formula	space group	system	theory	result
MnB12C2	Imma, no. 74	-	DFT-PBE	unit cell dimension a 5.614 Å; lattice constant b 9.805 Å; cell length c 7.924 Å
GeBi2Te4	-	2D sheet	DFT-PBEsol	unit cell dimension a 4.288 Å; average nearest-neighbour interatomic distance 3.002 Å; thickness between the outermost atoms 10.93 Å
LiRhPtBi	F-43m, no. 216	at 6 GPa	DFT-PBEsol	unit cell dimension a 6.302 Å; crystal density 13.64 g cm⁻³; average nearest-neighbour interatomic distance 2.729 Å; min. Li–1NN distance 2.729 Å; longest Li bond length in the first coordination shell 2.729 Å; volume change -4.137 %
K2TaSbO6	Fm-3m, no. 225	at 9 GPa	DFT-PBE	unit cell dimension a 7.914 Å; crystal density 6.391 g cm⁻³; average nearest-neighbour interatomic distance 2.141 Å